PBEsol+DMFT run on Cu3Au-type VIr3, substitutional iron on the iridium site (Fe(Ir)), doped with 8.33% iron finished: largest paramagnetic-state d-shell local moment at long times = 0.974 Bohr magnetons, largest instantaneous d-shell moment m_inst = 2.026 Bohr magnetons
PBEsol+DMFT run on RuIn2BiO8 (Cmmm), neutral In vacancy, 24-atom cell finished: largest paramagnetic-state d-shell local moment at long times = 0.521 Bohr magnetons, largest instantaneous d-shell moment m_inst = 1.701 Bohr magnetons
PBEsol+DMFT run on K4CoP2 (R-3m) finished: largest paramagnetic-state d-shell local moment at long times = 1.901 Bohr magnetons, largest instantaneous d-shell moment m_inst = 2.034 Bohr magnetons
PBEsol+DMFT run on tetragonal Ti3CoPd2 (P4/mmm, #123) finished: largest paramagnetic-state d-shell local moment at long times = 0.335 Bohr magnetons, largest instantaneous d-shell moment m_inst = 1.686 Bohr magnetons
PBEsol+DMFT run on trigonal Hf6NiTe2 (P31m, #157), substitutional phosphorus on the tellurium site (P(Te)), on 1 of 6 sublattice sites finished: largest paramagnetic-state d-shell local moment at long times = 0.046 Bohr magnetons, largest instantaneous d-shell moment m_inst = 1.078 Bohr magnetons
PBEsol+DMFT run on tetragonal ScTiO (P4/nmm, #129), neutral scandium vacancy (V(Sc)), 24-site supercell finished: largest paramagnetic-state d-shell local moment at long times = 0.207 Bohr magnetons, largest instantaneous d-shell moment m_inst = 1.654 Bohr magnetons
PBEsol+DMFT run on MnCo5 (P4/mmm), (110) surface, 3.4 Å film finished: largest paramagnetic-state d-shell local moment at long times = 3.753 Bohr magnetons, largest instantaneous d-shell moment m_inst = 3.866 Bohr magnetons
PBEsol+DMFT run on rhombohedral SrCa2Ni9 (R-3m, #166) finished: largest paramagnetic-state d-shell local moment at long times = 0.267 Bohr magnetons, largest instantaneous d-shell moment m_inst = 0.981 Bohr magnetons, quasiparticle mass enhancement = 1.965
PBEsol+DMFT run on trigonal V2W3CN4 (P3m1, #156), neutral nitrogen vacancy (Vac(N)) (site 3 of 4), 40-site supercell finished: largest paramagnetic-state d-shell local moment at long times = 0.100 Bohr magnetons, largest instantaneous d-shell moment m_inst = 1.717 Bohr magnetons
PBEsol+DMFT run on cubic perovskite BaNbO3 (Pm-3m, #221), substitutional antimony on the niobium site (Sb(Nb)), on 1 of 7 sublattice sites finished: largest paramagnetic-state d-shell local moment at long times = 0.166 Bohr magnetons, largest instantaneous d-shell moment m_inst = 1.464 Bohr magnetons
PBEsol+DMFT run on orthorhombic Hf2TaNbGe2 (Immm, #71) finished: largest paramagnetic-state d-shell local moment at long times = 0.089 Bohr magnetons, largest instantaneous d-shell moment m_inst = 1.688 Bohr magnetons, quasiparticle mass enhancement = 1.022
PBEsol+DMFT run on trirutile-type NiTa2O6, substitutional phosphorus on the nickel site (P(Ni)), on 1 of 4 sublattice sites finished: largest paramagnetic-state d-shell local moment at long times = 1.877 Bohr magnetons, largest instantaneous d-shell moment m_inst = 1.919 Bohr magnetons
PBEsol+DMFT run on tetragonal Hf3FeRh2 (P4/mmm, #123) finished: largest paramagnetic-state d-shell local moment at long times = 0.629 Bohr magnetons, largest instantaneous d-shell moment m_inst = 1.764 Bohr magnetons
PBEsol+DMFT run on La3Co3Bi (P63/m), (0001) surface, 4.2 Å film finished: largest paramagnetic-state d-shell local moment at long times = 0.184 Bohr magnetons, largest instantaneous d-shell moment m_inst = 1.373 Bohr magnetons
PBEsol+DMFT run on tavorite-type HFeSO5 (C2/c, #15), neutral sulfur vacancy (V(S)), 32-site supercell (remark: not the ground state) finished: largest paramagnetic-state d-shell local moment at long times = 4.757 Bohr magnetons, largest instantaneous d-shell moment m_inst = 4.779 Bohr magnetons
PBEsol+DMFT run on triclinic Mo2V2S5Se3 (P1, #1), substitutional antimony on the molybdenum site (Sb(Mo)) (next to 3 S and 3 Se), on 1 of 4 sublattice sites finished: largest paramagnetic-state d-shell local moment at long times = 0.351 Bohr magnetons, largest instantaneous d-shell moment m_inst = 1.847 Bohr magnetons
PBEsol+DMFT run on elpasolite-type K2LiFeF6 finished: largest paramagnetic-state d-shell local moment at long times = 4.802 Bohr magnetons, largest instantaneous d-shell moment m_inst = 4.820 Bohr magnetons
PBEsol+DMFT run on trigonal PdAuSnBi (P3m1, #156), (11-20) slab, t_film = 8.6 Å finished: largest paramagnetic-state d-shell local moment at long times = 0.016 Bohr magnetons, largest instantaneous d-shell moment m_inst = 0.699 Bohr magnetons, quasiparticle mass enhancement = 1.005
PBEsol+DMFT run on orthorhombic FeSi2 (Cmce, #64), substitutional silver on the iron site (Ag(Fe)) (site 2 of 2), on 1 of 8 sublattice sites finished: largest paramagnetic-state d-shell local moment at long times = 0.263 Bohr magnetons, largest instantaneous d-shell moment m_inst = 1.574 Bohr magnetons
PBEsol+DMFT run on tetragonal Fe4GaAl5 (P4/mmm, #123), substitutional lithium on the gallium site (Li(Ga)), on 1 of 4 sublattice sites finished: largest paramagnetic-state d-shell local moment at long times = 0.664 Bohr magnetons, largest instantaneous d-shell moment m_inst = 1.757 Bohr magnetons
PBEsol+DMFT run on CrMoAs2 (Pmc21), (110) surface, 8.7 Å film finished: largest paramagnetic-state d-shell local moment at long times = 1.831 Bohr magnetons, largest instantaneous d-shell moment m_inst = 2.617 Bohr magnetons
PBEsol+DMFT run on rhombohedral Na2MnTeO6 (R3, #146) finished: largest paramagnetic-state d-shell local moment at long times = 2.979 Bohr magnetons, largest instantaneous d-shell moment m_inst = 3.181 Bohr magnetons
PBEsol+DMFT run on tetragonal Ti2Au (I4/mmm, #139) finished: largest paramagnetic-state d-shell local moment at long times = 0.089 Bohr magnetons, largest instantaneous d-shell moment m_inst = 1.663 Bohr magnetons, quasiparticle mass enhancement = 1.168
PBEsol+DMFT run on cubic BaSrCaFeO6 (F-43m, #216) finished: largest paramagnetic-state d-shell local moment at long times = 2.643 Bohr magnetons, largest instantaneous d-shell moment m_inst = 2.957 Bohr magnetons
PBEsol+DMFT run on TiPd2Sn (I4/mmm), (100) surface, 4.3 Å film finished: largest paramagnetic-state d-shell local moment at long times = 0.393 Bohr magnetons, largest instantaneous d-shell moment m_inst = 1.676 Bohr magnetons, quasiparticle mass enhancement = 1.291
PBEsol+DMFT run on trigonal TlMnAlF6 (P312, #149) finished: largest paramagnetic-state d-shell local moment at long times = 4.918 Bohr magnetons, largest instantaneous d-shell moment m_inst = 4.926 Bohr magnetons
PBEsol+DMFT run on LaIr3Ni2 (P6/mmm) finished: largest paramagnetic-state d-shell local moment at long times = 0.086 Bohr magnetons, largest instantaneous d-shell moment m_inst = 1.056 Bohr magnetons
PBEsol+DMFT run on Ba2VS4 (P21/m), neutral Ba vacancy (11-fold site), 28-atom cell finished: largest paramagnetic-state d-shell local moment at long times = 1.025 Bohr magnetons, largest instantaneous d-shell moment m_inst = 1.851 Bohr magnetons
PBEsol+DMFT run on Fe2Si (P-62m), (10-10) surface, 11.1 Å film finished: largest paramagnetic-state d-shell local moment at long times = 2.180 Bohr magnetons, largest instantaneous d-shell moment m_inst = 2.509 Bohr magnetons
PBEsol+DMFT run on monoclinic Mn2Pd4InBi (C2/m, #12) finished: largest paramagnetic-state d-shell local moment at long times = 3.981 Bohr magnetons, largest instantaneous d-shell moment m_inst = 4.056 Bohr magnetons
PBEsol+DMFT run on monoclinic MgNi5As2 (C2/m, #12) finished: largest paramagnetic-state d-shell local moment at long times = 0.115 Bohr magnetons, largest instantaneous d-shell moment m_inst = 0.997 Bohr magnetons, quasiparticle mass enhancement = 1.414
PBEsol+DMFT run on L10 NiPt (P4/mmm), Ag substituting for Ni, 25% Ag finished: largest paramagnetic-state d-shell local moment at long times = 0.444 Bohr magnetons, largest instantaneous d-shell moment m_inst = 1.076 Bohr magnetons